Calculated properties

We ran r²SCAN on RuYLa₂Ba in P4/mmm and found that its unsigned quadrupole coupling constant (QCC) of La is 14.4 MHz, its frequency of the uppermost La NQR line is 2.86 MHz, its principal EFG component Vzz at the Y site is -14.3 ×10²¹ V/m², its ηQ(Y) is 0.00, its principal EFG component Vzz at the Ru site is -5.97 ×10²¹ V/m² and its ηQ(Ru) is 0.00.